Formula & Space group & System & Method & Result \\
\hline
W3Ni2N & P4132 & - & r2SCAN+rVV10 & electronic DOS in a window of about ±0.4 eV centered on the Fermi energy 0.543 states/eV per atom \\
monoclinic barium iridate & C2/m & Cl(O) center (site 1 of 6), 1 of 18 replaced & vdW-DF-cx & electronic DOS in a window of about ±0.4 eV centered on the Fermi energy 0.475 states/eV per atom; spin polarisation in the vicinity of the Fermi level -0.98 %; net spin magnetisation per cell 0.220 Bohr magnetons; maximum local spin moment 0.097 Bohr magnetons \\